{"formula": "PtW₂N₃", "sg": "P6̄m2, no. 187", "case": "(101̄2) face", "xc": "r2SCAN", "surface formation energy [J/m²]": 2.68}
{"formula": "Ni₂CuSi", "sg": "P4/mmm, no. 123", "case": "(102) face, ISPIN = 1", "xc": "r2SCAN", "surface formation energy [J/m²]": 1.62}
{"formula": "Hf₂MoC₃", "sg": "C2/m, no. 12", "case": "(131) face", "xc": "r2SCAN", "surface formation energy [J/m²]": 1.54}
{"formula": "YZrPd₂", "sg": "Amm2, no. 38", "case": "(001) face", "xc": "r2SCAN", "surface formation energy [J/m²]": 1.27}
{"formula": "TaWB₂", "sg": "P2₁/m, no. 11", "case": "(101̄) face", "xc": "r2SCAN", "surface formation energy [J/m²]": 3.37}
{"formula": "TlCu₁₆B₁₅S₃₂", "sg": "P4̄, no. 81", "case": "(110) face", "xc": "r2SCAN", "surface formation energy [J/m²]": 0.32}
{"formula": "Ag₂HgSnSe₃S", "sg": "Cm, no. 8", "case": "(010) face", "xc": "r²SCAN+rVV10", "surface formation energy [J/m²]": 0.45}
{"formula": "Bi₂₅VO₄₀", "sg": "C2, no. 5", "case": "(100) face", "xc": "r2SCAN", "surface formation energy [J/m²]": 0.55}
{"formula": "BHS", "sg": "R3m", "case": "(0001) surface", "xc": "r²SCAN+rVV10", "surface formation energy [J/m²]": 0.10}
{"formula": "TiTe₂", "sg": "R3̄m, no. 166", "case": "(0001) face", "xc": "r²SCAN+rVV10", "surface formation energy [J/m²]": 0.17}
{"formula": "TiNbMo", "sg": "P3m1, no. 156", "case": "(101̄1) face", "xc": "r2SCAN", "surface formation energy [J/m²]": 2.51}
{"formula": "TeF₆", "sg": "R3̄, no. 148", "case": "(21̄1̄3) face", "xc": "r²SCAN+rVV10", "surface formation energy [J/m²]": 0.13}
{"formula": "Ta₃Ru₈Al₅", "sg": "P4/mmm, no. 123", "case": "(201) face", "xc": "r2SCAN", "surface formation energy [J/m²]": 3.01}
{"formula": "Ta2FeOsAl2", "sg": "C2/m", "case": "(31-2) surface", "xc": "r2SCAN", "surface formation energy [J/m²]": 2.63}
{"formula": "Co2Si", "sg": "Pnma", "case": "(001) surface", "xc": "r2SCAN", "surface formation energy [J/m²]": 2.21}
{"formula": "Ta9Au2", "sg": "I4/mmm", "case": "(001) surface", "xc": "r2SCAN", "surface formation energy [J/m²]": 1.67}
{"formula": "LiCu₃AlSbO₆", "sg": "P6₃22, no. 182", "case": "(112̄0) face", "xc": "r2SCAN", "surface formation energy [J/m²]": 1.08}
{"formula": "LiCaAlN₂", "sg": "P2/m, no. 10", "case": "(201) face", "xc": "r2SCAN", "surface formation energy [J/m²]": 0.94}
{"formula": "YCoSi₂", "sg": "P6₃/mmc, no. 194", "case": "(0001) face, ISPIN = 1", "xc": "r2SCAN", "surface formation energy [J/m²]": 1.75}
{"formula": "Zr₁₅Ag₂Hg₂Sb", "sg": "R3̄c, no. 167", "case": "(011̄5) face", "xc": "r²SCAN+rVV10", "surface formation energy [J/m²]": 1.98}
{"formula": "LaBi3S8", "sg": "Cm", "case": "(311) surface", "xc": "r²SCAN+rVV10", "surface formation energy [J/m²]": 0.55}
{"formula": "Sc₂CuAu", "sg": "Fm3̄m, no. 225", "case": "(211) face", "xc": "r2SCAN", "surface formation energy [J/m²]": 1.45}
{"formula": "Sc₈Ag₄Ga₃Sn", "sg": "P4/mmm, no. 123", "case": "(101) face", "xc": "r2SCAN", "surface formation energy [J/m²]": 1.23}
{"formula": "TiO₂", "sg": "Pm3̄m, no. 221", "case": "(100) face", "xc": "r²SCAN+rVV10", "surface formation energy [J/m²]": 0.93, "measured": "TiO2 (rutile, P42/mnm): mean surface energy 2.2 J/m² (calorimetry)"}